[HISS] In₂GaSb₃ (No. 12), substitutional Sn impurity at the Ga site, 1/4 substitution: density of states within about 0.4 eV of the Fermi level = 0.285 states/eV per atom
[GGA-PBEsol] B1 ZrC, substitutional Sb impurity at the Zr site, 1/16 substitution: density of states within about 0.4 eV of the Fermi level = 0.201 states/eV per atom